Simulation summary

A C interstitial defect (C_i) in sapphire (Al2O3) (charge +1, spin 1/2, about C1 symmetry, nucleus: Al with 5 O at 1.80 to 2.06 Å and 1 C at 1.86 Å, 1.86 Å from the atom with the most spin) was studied in PBEsol on HSE06 geometries (remark: this charge is never the stable one), where its ²⁷Al quadrupolar coupling constant equals -18.8 MHz and its integrated spin magnetization in the atom's Voronoi volume equals 0.011 electrons.